According to HSE06 hybrid DFT, TlF-II has a calculated least direct gap of 3.93 eV. According to r2SCAN+U, Zr4TiO5 (P31m) has a largest atomic moment of 0.82 μB, a magnetisation of 0.00 T and a lead of parallel spins over the best other order of -96 meV per magnetic atom. According to a fit to the RPA's screening (on r2SCAN's bands), MgGa2Te4 (R-3m) has an inverse range of the screening of 1.17 Å⁻¹. According to r2SCAN meta-GGA, the (100) surface of Ba4TiTa3O12 (P4/mmm) has a surface energy of 1.2 J/m². At the phonons alone in r2SCAN, at 300 K level, LaZn12Al (Fm-3c) (spin-orbit: if heavy) shows a phonon-limited resistivity at 300 K in r2SCAN, with any correction for spin-orbit coupling of 23.16 μΩ cm and a mean free path of electrons at 300 K in r2SCAN, with any correction for spin-orbit coupling of 10.2 nm. According to r2SCAN+rVV10, SbNOF6 (I213) has a bulk modulus of 26 GPa. According to Boltzmann equation in PET-MAD, on a structure that the potential relaxed and DFT didn't, CdBeTe2 (R3m) (temperature: 300) has a mean lattice thermal conductivity at 300 K by the Boltzmann equation in a learned potential of 7.98 W/(m K), a lattice thermal conductivity in its best direction at 300 K by the Boltzmann equation in a learned potential of 8.36 W/(m K), a lattice thermal conductivity in its worst direction at 300 K by the Boltzmann equation in a learned potential of 7.23 W/(m K), a ratio of the best direction's lattice thermal conductivity to the worst's at 300 K by the Boltzmann equation in a learned potential of 1.16, a mean lattice thermal conductivity with one isotope of each element at 300 K by the Boltzmann equation in a learned potential of 8.26 W/(m K) and a mean width of the phonons, as a share of their frequency, at 300 K by the Boltzmann equation in a learned potential of 1.43 %. At the r2SCAN meta-GGA level, MnGaSi (I4/mmm) shows a bulk modulus of 153 GPa. According to r2SCAN meta-GGA, the (001) surface of YMg3Rh (P21/m) has a work function of 3.8 eV. According to r2SCAN meta-GGA, Sc3As2S (P63/mmc) has a shear modulus of 61 GPa and a Young's modulus of 151 GPa. At the Meep, on r2SCAN+U level, epsilon-TiO shows a wire-grid extinction ratio at 365 nm of 25.6 dB and a wire-grid transmittance at 365 nm of 66 %. At the r2SCAN meta-GGA level, Ge3SiO4Se4 (P-4) shows a formation energy of -1.2 eV per atom. At the isotropic Eliashberg theory in r2SCAN level, Zr8ON7 (Fm-3m) shows a superconducting temperature by isotropic Eliashberg theory of 11.9 K. At the r2SCAN+U level, InV7O18 (R32) (remark: the magnetic order is undecided) shows a largest atomic moment of 1.40 μB, a magnetisation of 0.04 T and a lead of parallel spins over the best other order of 0.0 meV per magnetic atom. According to r2SCAN+rVV10, RbInTe2 (I4/mcm) has a bulk modulus of 21 GPa. At the r2SCAN+U level, CaCrP2O7 (Cc) (remark: the magnetic order is undecided) shows a magnetic moment of 0.4 μB per atom. At the HSE06, on the structure from r2SCAN+U, of the electrons alone, at long wavelengths level, Be18Al3CrO24 (P-31m) shows a refractive index of 1.746 and a birefringence of 0.029. According to r2SCAN meta-GGA, Mn2NiBe (P4/nmm) has a formation energy of -0.1 eV per atom. At the r2SCAN meta-GGA level, the half-Heusler TaFeSb(1 1 1) surface (F-43m) (no spin) (remark: may be polar) shows a surface energy of 2.2 J/m². According to r2SCAN meta-GGA, Ge5Si (Pbam) has a density of 4.72 g/cm³, an energy above competing phases of 40 meV/atom and a cohesive energy of 3.97 eV/atom. At the r2SCAN+rVV10 level, Th2SCl2 (R-3m) shows a density of 7.20 g/cm³, an energy above competing phases of 23 meV/atom, a cohesive energy of 5.78 eV/atom and a states at Fermi level of 0.34 per eV per atom. According to HSE06 hybrid DFT, Ca3Be3Te2O12 (Ia-3d) has a calculated band gap of 5.4 eV. At the r2SCAN meta-GGA level, the Nb6Si5(1 1 0) surface (Ibam) shows a surface energy of 2.1 J/m². At the r2SCAN+rVV10, for the best-conducting or the mean polarisation level, Li8Cu3HgGe4 (P-43m) shows an energy of the lowest plasmon for the best-conducting or the mean polarisation of 2.07 eV. According to HSE06 hybrid DFT, Sn3Ge5Si2O20 (Cmm2) has a calculated least direct gap of 3.62 eV. According to r2SCAN+U, Cu3Ta7O19 (P63/m) has a formation energy of -2.8 eV per atom. At the r2SCAN+rVV10 level, BaLaThCu3Bi3Sb (Cc) shows a calculated least direct gap of 0.54 eV. At the r2SCAN+rVV10 level, AlSnGeSb (R3m) shows a shear modulus of 33 GPa and a Young's modulus of 83 GPa. According to r2SCAN+rVV10, HgBS (P-3m1) has a formation energy of -0.3 eV per atom. According to r2SCAN meta-GGA, Sc7TiNb2N10 (R-3m) has a magnetic moment of 0.0 μB per atom. According to a fit to the RPA's screening (on r2SCAN's bands), TlNbO2F2 (Amm2) has an inverse range of the screening of 1.29 Å⁻¹. At the r2SCAN meta-GGA level, HfZr2C2 (P-3m1) shows a formation energy of -0.9 eV per atom.